PBE+D3(BJ) run on BiSbI6 in R3 finished: unit-cell edge length a = 7.458 Å, unit-cell parameter c = 20.56 Å, crystallographic density D_x = 5.495 g/cm³, average nearest-neighbor distance = 3.041 Å, mean spacing of neighbouring layers = 6.852 Å
AM05 run on NiPdSi2 in Pmn21, orthorhombic (remark: doubtful: it includes the strain energy of another functional's geometry) finished: heat of formation = -0.54 eV/atom
PBEsol run on In2Ga2Te3Se in Fmm2, orthorhombic finished: atomic volume = 27.6 Å³ per atom
SevenNet-0 (machine-learned potential) run on (10-10) wurtzite magnesia surface, 5.7 Å thick finished: surface energy σ = 1.21 J m-2; vs experiment: MgO (Fm-3m): mean surface energy = 1 J/m² (298 K)
PBEsol run on GeSn5N8 in Pm, monoclinic finished: atomic volume = 15.6 Å³ per atom
PBE+D3(BJ) run on Sn2GeSiO8 in Cmmm, orthorhombic, antimony on the tin site, sublattice concentration 1/4 (remark: doubtful: it includes the strain energy of another functional's geometry) finished: substitution energy = 2.03 eV
rSCAN run on (0 1 0) titanium orthosilicate surface in Cmmm, orthorhombic, 12.7 Å thick finished: valence band maximum below the vacuum level = 8.10 eV
LDA run on (11-20) Co2NiSi6 surface in P-3m1, trigonal, 7.5 Å thick finished: average DOS within approximately ±0.2 eV of the Fermi level = 0.536 states/eV per atom
PBEsol run on Zr2GeSi3N8 in R3m, rhombohedral (remark: doubtful) finished: directional harmonic mean hole mass ⟨1/m_h*⟩⁻¹ = 0.600 m0
PBEsol run on Al3P2As in C222, orthorhombic finished: bulk modulus B = 82 GPa
PBE run on TaNbW12 in Cmmm, orthorhombic finished: average nearest-neighbor distance around Nb (CN = 8) = 2.801 Å
HSEsol run on (11-20) CdHgZnTe3 surface in P3m1, trigonal, 9.0 Å thick finished: theoretical smallest direct gap = 1.877 eV